Computed values

formula; space group; case; method; remark; result
hafnium gallium phosphide Hf6GaP2; P-62m; (10-10) surface plane, 18.5 Å slab; optB88-vdW; -; density of electronic states g(E) within roughly 0.2 eV on either side of the Fermi level 0.649 states/eV per atom
Hf3Mn2Ag; P4/mmm; -; DFT (r2SCAN); -; density of electronic states g(E) within roughly 0.2 eV on either side of the Fermi level 0.648 states/eV per atom
intermetallic Pt2Cu5; C2/c; (001) surface plane, 17.0 Å slab; DFT (r2SCAN); -; density of electronic states g(E) within roughly 0.2 eV on either side of the Fermi level 0.373 states/eV per atom
intermetallic Cu7Zn2Ga2; Imm2; (010) surface plane, 10.8 Å slab; hybrid DFT (HSE06); -; density of electronic states g(E) within roughly 0.2 eV on either side of the Fermi level 0.232 states/eV per atom
HfAu4Ga; -; (100) film, about 7 Å thick ({110} on the underlying tetragonal axes), with Pd for the outermost Au; DFT (r2SCAN); -; density of electronic states g(E) within roughly 0.2 eV on either side of the Fermi level 0.442 states/eV per atom
Y3NiCu2Al3; P-62m; (10-10) surface, 18.0 Å film; hybrid DFT (HSE06); -; density of electronic states g(E) within roughly 0.2 eV on either side of the Fermi level 0.625 states/eV per atom
tantalum vanadium boride TaVB3; Cmcm; (001) surface plane, 9.1 Å slab; r2SCAN+SOC; -; density of electronic states g(E) within roughly 0.2 eV on either side of the Fermi level 0.280 states/eV per atom
ZrTa2NbN4; P4mm; (110) surface, 11.0 Å film; TM; doubtful; density of electronic states g(E) within roughly 0.2 eV on either side of the Fermi level 0.336 states/eV per atom
intermetallic CaAuInGa; Cmc2_1; (010) surface plane, 10.5 Å slab; DFT (PBEsol); -; density of electronic states g(E) within roughly 0.2 eV on either side of the Fermi level 0.360 states/eV per atom
nickel copper tin antimonide Ni6Cu3Sn2Sb; P-3m1; (10-10) surface plane, 10.8 Å slab; DFT (r2SCAN); -; density of electronic states g(E) within roughly 0.2 eV on either side of the Fermi level 0.621 states/eV per atom
scandium tin oxide Sc2SnO2; I4/mmm; -; rVV10; -; "density of electronic states g(E) within roughly 0.2 eV on either side of the Fermi level 0.215 states/eV per atom; VRH shear modulus G 27.71 GPa; Hill-averaged Young's modulus 73.62 GPa; second-order elastic constant C11 143.8 GPa; second-order elastic constant C12 72.17 GPa; second-order elastic constant C13 30.78 GPa"
RuIr3Co; C2/m; -; DFT (PBEsol); -; "density of electronic states g(E) within roughly 0.2 eV on either side of the Fermi level 1.027 states/eV per atom; spin polarization near EF -4.09 %; VRH shear modulus G 164.5 GPa; Hill-averaged Young's modulus 424.6 GPa; largest local spin magnetic moment μ_spin 1.534 Bohr magnetons; Voigt-Reuss-Hill Poisson ratio ν_VRH 0.291"